First-principles data

compound & space group & theory & theoretical E_gap [eV] \\
\hline
TaIrNi & Pnma & DFT (LDA) & 0.00 \\
GeSb2Se2Te2 & I-4m2 & revPBE & 0.00 \\
ZrC & P63mc & DFT-PBEsol & 0.54 \\
FePtNi6 & Fm-3m & DFT-PBEsol & 0.00 \\